Simulation summary

Within transition-state theory with Eckart tunneling on r2SCAN-D4//ωB97X-D3(BJ), the silyl-transfer reaction NbI5 + SiH4 → Nb(SiH3)I4 + HI in the gas phase (remark: not checked against measurements) is found to have a log10 rate constant (cm3 molecule-1 s-1, 100 °C, high-P limit) of -27.1, a log10 rate constant (cm3 molecule-1 s-1, 200 °C, high-P limit) of -24.2, a log10 rate constant (cm3 molecule-1 s-1, 300 °C, high-P limit) of -22.3 and a log10 rate constant (cm3 molecule-1 s-1, 400 °C, high-P limit) of -20.9.
Within transition-state theory with Eckart tunneling on ωB97M-V//ωB97X-D3(BJ), the gas-phase abstraction TaBr5 + CH3 → TaBr4 + CH3Br (remark: not checked against measurements; strong spin-orbit coupling is left out) is found to have a log10 rate constant (cm3 molecule-1 s-1, 100 °C, high-P limit) of -16.6, a log10 rate constant (cm3 molecule-1 s-1, 200 °C, high-P limit) of -15.7, a log10 rate constant (cm3 molecule-1 s-1, 300 °C, high-P limit) of -15.1 and a log10 rate constant (cm3 molecule-1 s-1, 400 °C, high-P limit) of -14.7.
the formation of W(OH)2F4 from WOF4 and H2O via gas-phase addition was studied in transition-state theory with Eckart tunneling on CCSD(T)//ωB97X-D3(BJ) (ωB97X-V for some structures) (remark: not checked against measurements; may be far slower at low pressure; its basis overbinds saddles with such heavy atoms, so the barrier is probably too low), where its log10 rate constant (cm3 molecule-1 s-1, 100 °C, high-P limit) equals -24.2, its log10 rate constant (cm3 molecule-1 s-1, 200 °C, high-P limit) equals -22.0, its log10 rate constant (cm3 molecule-1 s-1, 300 °C, high-P limit) equals -20.5 and its log10 rate constant (cm3 molecule-1 s-1, 400 °C, high-P limit) equals -19.3.
the formation of MoO(BCl2O)Cl3 from MoO2Cl2 and BCl3 via gas-phase addition was studied in transition-state theory with Eckart tunneling on PW6B95-D3(BJ)//ωB97X-D3(BJ) (remark: not checked against measurements; part of the path wasn't followed, so the barrier may be higher; may be far slower at low pressure), where its log10 rate constant (cm3 molecule-1 s-1, 100 °C, high-P limit) equals -15.8, its log10 rate constant (cm3 molecule-1 s-1, 200 °C, high-P limit) equals -15.7, its log10 rate constant (cm3 molecule-1 s-1, 300 °C, high-P limit) equals -15.6 and its log10 rate constant (cm3 molecule-1 s-1, 400 °C, high-P limit) equals -15.5.